First-principles data

At the HSE level, a substitutional Te impurity at the Se site (TeSe) in monoclinic As₂Se₃ (space group P2₁/c, no. 14) (on the 4e site with 2 As neighbours at a mean 2.45 Å) shows a r_min(Te–As), charge state q = 0 of 2.62 Å and a Te off-site displacement, q = 0 of 0.21 Å.